MoW3 (P2/m) was studied in GGA-PBE, where its ⟨dNN⟩ (Mo site, 8-fold coordination) equals 2.753 Å.